First-principles data

According to transition-state theory on r2SCAN+rVV10, the reaction In-O + H2O → In-OH + H-O of one molecule with one In-O bond in amorphous InGaZnO4 network (one representative bond of length 2.19 Å between the attacked In (bound to 6 O) and the departing O (bound to 4 In, at 108°, 112° and 139° to the bond)) (remark: not checked against measurements; a learned potential made the glass; other bonds change too; includes the molecule's move from another atom, where it may react more easily; the attacked bond doesn't fully break; no tunnelling or back reaction) has a log10 of the attempt frequency in s⁻¹ at 25 °C, including the zero-point energy factor of 14.6, a log10 of the attempt frequency in s⁻¹ at 400 °C, including the zero-point energy factor of 13.8 and a log10 of the attempt frequency in s⁻¹ at 900 °C, including the zero-point energy factor of 13.6.
At the RPBE on r2SCAN geometries level, Sc substituting for Ta at the unstable stacking fault for 1/2[1-11] slip on (110) in elemental tantalum (Ta) in Im-3m (remark: not checked against measurements) shows a segregation energy at the site closest to the fault plane (negative = bound) of -0.274 eV.
At the RPBE//rev-vdW-DF2 level, Mo(CH2CHCHCH)_ads on molybdenum (110) (remark: the same calculation in rev-vdW-DF2 missed its lab check) shows a formation energy (reference species: Mo(s), CH4(g), H2(g)) of 4.90 eV.
According to r2SCAN on r2SCAN+rVV10 geometries, a C atom (in C9H24HfN3; bonded to 3 H and N; one of 3 alike) of the adsorbed product of the step N-H* + Hf(NEtMe)4 → N-Hf(NEtMe)3* + HNEtMe on Si(100)-2×1 surface saturated with H–Si–Si–NH2 dimers, all oriented the same way within a row (adsorbed at a surface density of 0.85 × 10¹⁴ per cm²) (remark: the product may have lower forms) has a C Bader charge (ground state) of 0.46 e, a Bader charge on C in the core-hole state, including the charge of the hole of -0.76 e, an extra electrons in the adsorbate's Bader volumes with the core hole relative to the ground state (overestimate of charge transfer) of 0.12 and an initial-state C 1s CLS range over like atoms (max − min) of 0.27 eV.
At the HSE06 on r2SCAN+rVV10 geometries level, the RP-type layered perovskite Ba3Sn2O7 (under stress-free conditions) (remark: not checked against measurements) shows an energy relative to 2 perovskite BaSnO3 + 1 rock-salt BaO of -476.0 meV per formula unit.
At the RPBE//r2SCAN+rVV10 level, the reaction HfCp2Cl2 → Hf(C5H5)2Cl* + Cl* (HfCp2Cl2 = dichlorobis(cyclopentadienyl)hafnium) on bare C54-TiSi2(001) (1.57 nm² cell) (remark: not checked against measurements; the slab has a lower form) shows an energy of the adsorbed products relative to the separated reactants of 0.04 eV.
At the ωB97M-V//ωB97X-D3(BJ) level, the gas-phase dissociative electron attachment e⁻ + Ga(vinyl)3 → Ga(vinyl)2⁻ + C2H3 (remark: not checked against measurements) shows a thermochemical threshold E_th(0 K) of 2.33 eV.
According to LDA, wurtzite AlN co-doped with Mg (25% of cation sites) and Zr (25% of cation sites) (zero pressure, one Al24Mg12Zr12N48 SQS, single-domain state) (remark: not checked against measurements) has an elastic stiffness coefficient c11 (Voigt notation) of 265 GPa, an elastic stiffness coefficient c12 (Voigt notation) of 146 GPa, an elastic stiffness coefficient c13 (Voigt notation) of 134 GPa, an elastic stiffness coefficient c33 (Voigt notation) of 148 GPa and an elastic stiffness coefficient c44 (Voigt notation) of 96 GPa.
According to HSE06, a H interstitial defect in zinc-blende boron monoarsenide (charge-state-specific ground-state geometry) (remark: not checked against measurements) has an Ω_rel for q = +1 with E_F at the valence-band maximum of 7.6 Å^3, a relaxation volume at charge +1, Fermi level at the bottom of the conduction band of 6.5 Å^3, a minimum dE_f/dε over defect orientations for biaxial tensile strain in the (001) plane, q = +1, E_F at the VBM of -110 meV/%, a maximum dE_f/dε over defect orientations for biaxial tensile strain in the (001) plane, q = +1, E_F at the VBM of -103 meV/%, a minimum ∂E_form/∂ε over orientations, uniaxial tension along [110] with lateral relaxation, charge state +1, Fermi level at E_v of -82 meV/% and a max. dE_f/dε over orientations (uniaxial stress ∥ [110], tensile ε > 0, q = +1, E_F = E_VBM) of -25 meV/%.
According to scalar-relativistic CCSD(T), the isolated neutral Ag–Pt diatomic system (head-on approach along the lowest potential curve found, at the stated c.m. energy) (remark: not checked against measurements; lacks spin-orbit coupling, which matters here) has a minimum interatomic separation R_min in a collision at 1 eV of 1.994 Å, a minimum interatomic separation R_min in a collision at 3 eV of 1.898 Å, a minimum interatomic separation R_min in a collision at 10 eV of 1.719 Å, a minimum interatomic separation R_min in a collision at 30 eV of 1.502 Å and a minimum interatomic separation R_min in a collision at 100 eV of 1.234 Å.
At the one-shot HSE06 on r2SCAN+rVV10 orbitals and geometries level, a free-standing (100) film of 4 cation layers cut from polar orthorhombic (Pca21) Hf0.5Zr0.5O2 (polar axis c, Hf and Zr in alternate planes, with 2 H2O taken up on each face per 26 Å² cell) (remark: not checked against measurements; sensitive to the arrangement of H; the k-mesh can miss a band edge) shows an EA (bulk band edge, positive polar face) of 1.11 eV and an EA (bulk band edge, negative polar face) of 1.42 eV.
At the optB88-vdW//r2SCAN+rVV10 level, an inhibitor layer of 1,2,4-triazole (bound by triazole → C2H3N3*) on clean tungsten (110) surface (1.48 nm² supercell) (remark: r2SCAN+rVV10 missed its lab check on layers' densities and losses; sensitive to the site) shows an areal density at saturation (limit: no sites left, or further molecules bound more than 2.5 eV less strongly than the first) of 3.4 molecules per nm².